First-principles data

* (010)-oriented ordered Hf0.5Zr0.5O2 surface (space group #11), film thickness 3.6 Å: DFT-PBE (remark: doubtful: it includes the strain energy of another functional's geometry) surface energy per unit area 0.8 J/m^2
* (10-10)-oriented wurtzite SeZn surface (space group #186), film thickness 10.4 Å: PET-OMat-S (machine-learned potential) surface energy per unit area 0.3 J/m^2; vs experiment: SeZn (F-43m): surface energy 0.6 J/m² ((110) face, fracture energy, fracture experiments)
* (11-20)-oriented AlO3Sc surface (space group #160), film thickness 11.2 Å: rigid-ion Morse (force field) surface energy per unit area 1.8 J/m^2
* (001)-oriented AuO2 surface (space group #141), film thickness 4.7 Å: SevenNet-l3i5 (machine-learned potential) surface energy per unit area 1.0 J/m^2
* NbWMoSi6 (space group Fmm2), (100) surface, 9.1 Å film: PW91 (remark: doubtful: it includes the strain energy of another functional's geometry) surface energy per unit area 2.2 J/m^2
* (11-20)-oriented ordered In0.2Ga0.8P0.6As0.4 surface (space group #160), film thickness 4.0 Å: MACE-MPA-0 (machine-learned potential) surface energy per unit area 0.5 J/m^2
* HfZrAs4 (space group Pmn21), (100) surface, 7.3 Å film: DFT (LDA) (remark: doubtful: it includes the strain energy of another functional's geometry) surface energy per unit area 1.5 J/m^2
* (11-20)-oriented ordered Hg0.5Cd0.5S0.5Te0.5 surface (space group #156), film thickness 6.6 Å: CHGNet 0.3.0 (machine-learned potential) surface energy per unit area 0.1 J/m^2